Calculated properties

| Compound | Symmetry | System | experimental value | Functional | Remark | Result |
|---|---|---|---|---|---|---|
| monoclinic Sr₂SiO₄ | - | substitutional Rh impurity at the Sr site (RhSr) (17-fold site), sublattice concentration 1/8 | - | r2SCAN | - | substitution energy E_sub 7.95 eV |
| Sr4SiGeO8 | Cmmm | - | - | N12 | - | shear sound speed (polycrystalline) 3.857 km s⁻¹; Debye temperature ΘD from the average sound velocity 552.5 K |
| Mg5LaY2 | I4/mmm | (100) surface, 10.6 Å film | - | PBEsol | - | theoretical bandgap 0.00 eV |
| Na₃Bi intermetallic | P3̄c1, #165 | - | - | r²SCAN+D4 | - | V/N 30.5 Å3/atom |
| niobium palladium silicide Nb₂PdSi₂ | P4/mbm, #127 | (100)-oriented surface, 12.8-Å-thick slab | - | r2SCAN | - | D(E) averaged from about 0.2 eV below to about 0.2 eV above EF 0.660 states/eV per atom |
| tin sulfide SnS | P2₁2₁2₁, #19 | - | SnS (orthorhombic, Pnma): band gap 1.08 eV | HISS | - | theoretical bandgap 2.04 eV |
| cadmium antimonide CdSb₂ | P3̄m1, #164 | - | - | HSE06 | doubtful: it includes the strain energy of another functional's geometry | ΔEf 0.08 eV per atom |
| Sc₂SbS (001) surface | Pnma, #62 | 19.6-Å-thick slab | - | PBEsol | - | D(E) averaged from about 0.2 eV below to about 0.2 eV above EF 0.664 states/eV per atom |
| LuCoO3 perovskite | Pnma | (100) surface, 10.8 Å film | - | TM | doubtful: it includes the strain energy of another functional's geometry | E_surf 1.98 J m⁻² |
| scandium zirconium antimonide Sc₃ZrSb₂ | P4̄m2, #115 | - | - | r2SCAN | - | D(E) averaged from about 0.4 eV below to about 0.4 eV above EF 0.785 states/eV per atom |
| ruthenium indium oxide RuInO₄ | P2/c, #13 | (001)-oriented surface, 5.2-Å-thick slab | - | HSEsol | not the ground state | theoretical bandgap 1.47 eV |
| Ni₂CuIn intermetallic | I4̄m2, #119 | (100)-oriented surface, 5.6-Å-thick slab | - | r2SCAN | - | D(E) averaged from about 0.2 eV below to about 0.2 eV above EF 0.970 states/eV per atom |
| scandium germanide Sc₅Ge₃ | P6₃/mcm, #193 | substitutional Na impurity at the Ge site (NaGe), sublattice concentration 1/12 | - | HSE06 | - | D(E) averaged from about 0.4 eV below to about 0.4 eV above EF 0.503 states/eV per atom |
| antiperovskite Ca₃SnO | Pm3̄m, #221 | substitutional Te impurity at the Sn site (TeSn), sublattice concentration 1/7 | - | LAK | doubtful: it includes the strain energy of another functional's geometry | substitution energy E_sub 0.22 eV |
| Mg₉AlPd₄Cu₂ intermetallic | P1, #1 | two solute atoms far from each other | - | rMS-RPBEl | - | D(E) averaged from about 0.4 eV below to about 0.4 eV above EF 0.339 states/eV per atom |
| titanium ruthenium antimonide Ti₅Ru₆Sb | Immm, #71 | neutral missing Ru atom (VRu) (next to 6 Ru, 2 Sb and 6 Ti), supercell size: 24 atoms | - | PBEsol | doubtful: the average over energy may be far from the value at the Fermi level itself, and can even change the other way | D(E) averaged from about 0.4 eV below to about 0.4 eV above EF 0.310 states/eV per atom |
| zirconium palladium silicide ZrPdSi | Pnma, #62 | substitutional Ti impurity at the Zr site (TiZr), sublattice concentration 1/8 | - | r²SCAN-L | - | substitution energy E_sub 0.66 eV |
| tantalum iridium oxide TaIrO₄ | C2/m, #12 | (100)-oriented surface, 17.8-Å-thick slab | - | PBEsol | - | E_surf 1.60 J m⁻² |
| B8 BaO | - | substitutional Br impurity at the O site (BrO), doped with 6.25% bromine | - | SOGGA11 | doubtful | total magnetization of the cell 0.259 Bohr magnetons; max. atomic spin moment ms 0.005 Bohr magnetons |
| scandium aluminum nitride ScAl₄N₅ | I4̄m2, #119 | neutral Al self-interstitial (Alᵢ), 50-atom supercell, elemental reference states | - | PBEsol | - | ΔEf 5.03 eV |
| BaPtPd2 | C2/m | neutral Pd vacancy, 36-atom cell, from the pure elements | - | PBEsol | - | ΔEf 1.54 eV |
| Co5PtNi2 | Cm | - | - | r2SCAN | - | ΔEf -0.01 eV per atom |
| Hf₅TaRu₆ intermetallic | Immm, #71 | neutral missing Hf atom (VHf) (site 3 of 3), supercell size: 24 atoms | - | r2SCAN | - | mean outward relaxation of the nearest neighbours around the defect 0.081 Å; maximum host-atom displacement 0.140 Å |
| barium gold indium germanide BaAuIn₂Ge | I4mm, #107 | neutral missing Au atom (VAu), supercell size: 25 atoms | - | rev-vdW-DF2 | - | D(E) averaged from about 0.4 eV below to about 0.4 eV above EF 0.400 states/eV per atom |
| Hf3Zr3CoSb2 | P-62m | - | - | PBEsol | - | D(E) averaged from about 0.4 eV below to about 0.4 eV above EF 0.807 states/eV per atom; GH 77.40 GPa; Hill-averaged Young's modulus 194.0 GPa; elastic stiffness constant C11 229.6 GPa; elastic stiffness constant C12 90.83 GPa; elastic stiffness constant C13 83.38 GPa |
| Y₃AsS₂ (100) surface | Immm, #71 | 5.9-Å-thick slab | - | r2SCAN | - | workfunction 2.77 eV |
| Zn2STe | R3m | As substituting for S (site 1 of 2), 1 in 8 | undoped ZnS0.5Te0.5 (alloy): band gap 2.36 eV | HSE06 | - | theoretical largest Eg near the Fermi energy 1.473 eV; theoretical E_gap (HOMO-LUMO) 0.000 eV |
| Ga₃AlB₄N₈ | Cm, #8 | neutral missing N atom (VN) (site 5 of 6), 32-atom supercell, elemental reference states | - | MACE-MPA-0 (machine-learned potential) | doubtful: it includes the strain energy of another functional's geometry | ΔEf 1.70 eV |
| platinum germanide Pt₂Ge | P31m, #157 | substitutional Zn impurity at the Ge site (ZnGe) (site 1 of 2), sublattice concentration 1/18 | - | AM05 | - | D(E) averaged from about 0.4 eV below to about 0.4 eV above EF 0.291 states/eV per atom |
| CsCl-type MnPd | - | - | MnPd (CuAuI type, P4/mmm): ordered moment 4.4 μB (for Mn, 298 K, neutron diffraction) | r2SCAN | - | D(E) averaged from about 0.4 eV below to about 0.4 eV above EF 0.473 states/eV per atom; max. atomic spin moment ms 4.286 Bohr magnetons |
| Pt4Cu | I4/m | (100) surface, 9.1 Å film | - | LDA | - | workfunction 5.33 eV |
| Cr₅Co intermetallic | Cmmm, #65 | - | - | MEAM (force field) | without LO-TO splitting | highest optical phonon frequency at Γ 258 cm^-1 |